Simulation summary

fluorinated wurtzite ZnO(10-10), with 11.9 F per nm², ligand transfer F* + SiI(CH3)3 → I* + SiF(CH3)3, which hands I to a top Zn atom (originally bonded to 4 F and 1 O), 1.34 nm² cell
functional: HSE06-D3(BJ)//r2SCAN+rVV10
remark: not checked against measurements; the surface is metastable, as it has a lower form
E_ads before reaction (negative = bound): -0.73 eV
energy change of reaction, separated reactants to products after desorption: -1.38 eV
reaction energy with products still adsorbed, relative to the separated reactants: -1.93 eV
energy change on desorption of the gaseous product: 0.55 eV

gas-phase oxidative addition of H2O to RhCl3 to form RhH(OH)Cl3
functional: PBE0-D3(BJ)//ωB97X-D3(BJ)
remark: the same calculation in ωB97M-V missed its lab check on activation energies; a ground state's spin is unsure
298 K activation enthalpy for the triplet channel measured from the separated-reactant asymptote: 108.7 kJ/mol